Calculated properties

We ran r²SCAN+rVV10 on thortveitite-type In2Ge2O7 (partner: Ag(001)) and found that its work of adhesion to Ag(001) (r2SCAN+rVV10) is 1.04 J/m^2, its wetting ratio W_ad/2γ with Ag(001) (r²SCAN+rVV10) is 0.41 and its Ag(001) interface energy σ_int from r2SCAN+rVV10 is 1.37 J/m^2.

We ran r²SCAN+rVV10 on TeO3 [R-3c] (partner: Ag(001), face: (0 1 2)) and found that its work of adhesion to Ag(001) (r2SCAN+rVV10) is 2.35 J/m^2.